According to Boltzmann equation in PET-MAD, on a structure that the potential relaxed and DFT didn't, PbMgGe2O6 (C2/c) (temperature: 300) has an off-diagonal fraction κOD/κL at 300 K (phonon Boltzmann transport, MLFF) of 15 %, a Γ_4ph/Γ_total of heat-carrying modes (300 K, BTE, ML potential) of 7 % and a phonon mean free path at which the normalized cumulative κL reaches 0.5 (BTE with an MLFF, T = 300 K) of 21.2 nm.

At the a learned potential, harmonic, on a structure that the potential relaxed and DFT didn't level, LiAuTe (P63mc) (element: Te) shows a lowest Γ-point optical phonon frequency from a machine-learned potential (negative if imaginary) of 25 1/cm, a highest Γ-point phonon frequency without LO-TO splitting (machine-learning potential) of 255 1/cm, a MLIP-predicted frequency of the softest cell-doubling mode (negative for an unstable mode) of -9 1/cm, a frequency of the most unstable phonon mode with a machine-learned interatomic potential (negative, or 0 if all modes are stable) of -9 1/cm and a phonon ω_max (MLIP) of 278 1/cm.

According to DFT-PBE, CsGaSn5 (I-4m2) has a volume per atom of 38 Å³/atom.

According to DFT-r2SCAN, NaLi5Sb2 (R3m) has an optical permittivity ε_opt of 8.67, a minimum optical phonon frequency at q = 0 of 59 1/cm, a highest Γ-point phonon frequency including LO–TO splitting of 391 1/cm and an average frequency ω_avg of the polar lattice vibrations of 122 1/cm.

According to r²SCAN+rVV10, SrTa4O11 (P6322) has a net magnetic moment μ of 0.0 Bohr magnetons per atom.

At the vdW-DF3-opt2 level, Ca2PtTe2Cl4 (P-3m1) shows a net magnetic moment μ of 0.0 Bohr magnetons per atom.

Measurements on LiF (Fm-3m) find a density of 2.6 g/cm³ (single crystal, 293 K) and a cohesive energy of 202.11 kcal/mol (single crystal, 0 K). According to DFT-r2SCAN, zinc-blende LiF has a mass per unit volume of 2.18 g/cc, a formation energy with respect to competing phases of 44 meV per atom and an energy of cohesion of 4.36 eV/atom.

According to DFT-HSE06, TlPb4CuTe5 (I-4) has a theoretical minimum direct energy gap of 1.14 eV.

According to r²SCAN, static, by perturbation theory, Cs4PbO3 (P21) has a maximum co-polarised NLO coefficient d in the static limit of 3.25 pm/V and a static Kurtz–Perry effective NLO coefficient dKP of 1.67 pm/V.

At the a calculation of effective masses (r²SCAN on HSE06's structure, without spin-orbit coupling) level, α-NaFeO2-type SrHfN2 (R-3m) shows a ⟨mh*⟩ (r²SCAN) of 0.53 m_e, an electron DOS mass of 0.77 m_e, an electron effective mass in the lightest direction of 0.28 m_e, a m*e along the heaviest axis of 0.30 m_e, an energy separation to the next conduction band at the CBM of 4.82 eV and a hole density-of-states effective mass of 0.93 m_e.

According to HSE06 with spin-orbit coupling, AuCl (P42/ncm) has a theoretical bandgap of 2.7 eV.

At the DFT-HSE06 level, Ba2ZnMoO6 (Fm-3m) shows a theoretical minimum direct energy gap of 3.79 eV, a mass per unit volume of 6.65 g/cc and a formation energy with respect to competing phases of 13 meV per atom.